Simulation summary

compound, space group, system, functional, remark, result
SiO₂ on the (001) surface of Si₀.₅Ge₀.₅ constrained in plane to the silicon lattice, -, Ge atom (bonded to 2 Si at 2.36 to 2.38 Å and 2 Ge at 2.42 to 2.43 Å; 3.3 Å from the defect's centre; 7.6 Å into the Si0.5Ge0.5 from the other interface) at interstitial H (charge +1; 8.3 Å into the Si0.5Ge0.5 from the interface) in a stack, r2SCAN ΔSCF on HSE06 geometries, atoms' shifts narrowly missed their lab check; one small model of the interface; the alloy is an ordered stand-in, Ge 2p binding energy shift referenced to the average in the interior of defect-free Si₀.₅Ge₀.₅ 0.40 eV
Ge(001) with an overlayer of GeO₂, -, Ge atom (bonded to 4 O at 1.72 to 1.74 Å; 3.7 Å from the defect's centre; 3.1 Å into the amorphous GeO2 from the interface) at interstitial H (charge -1; 3.9 Å into the amorphous GeO2 from the interface) in a stack, HSE06 ΔSCF, atoms' shifts narrowly missed their lab check; one small model of the interface; a bond of the stack has broken; includes this model's interface dipole, binding-energy shift of the Ge 2p photoemission line from its mean position in the defect-free Ge interior 1.88 eV
pseudomorphic Si₀.₅Ge₀.₅/Si(001), -, Ge atom (bonded to 3 Si at 2.38 to 2.40 Å and 1 Ge at 2.43 Å; 3.8 Å from the defect's centre; 0.7 Å into the Si0.5Ge0.5 from the interface) at a Ge vacancy (charge 0; 3.5 Å into the Si0.5Ge0.5 from the interface) in a stack, PBEsol ΔSCF on HSE06 geometries, atoms' shifts narrowly missed their lab check; one small model of the interface, "Ge 2p binding energy shift referenced to the average in the interior of defect-free Si₀.₅Ge₀.₅ -0.14 eV; initial-state Ge 2p CLS vs. the mean line of the defect-free Si₀.₅Ge₀.₅ interior -0.10 eV; Ge 2p CLS, final-state term (zero at the mean line inside defect-free Si₀.₅Ge₀.₅) -0.04 eV"
diamond-cubic Ge, Fd-3m, "Ga on Ge's site next to a vacancy of Ge, at the measured lattice, charge -1, atom: Ge with 3 Ge at 2.51 Å, 2.0 Å from the defect", PBEsol ΔSCF on r2SCAN geometries, "such values missed their lab check; the ground state's spin is unsure; one k-point can split like atoms by about 0.3 eV; less sure, as charge may have moved towards the hole", Ge 2p core-level shift relative to the perfect crystal -0.83 eV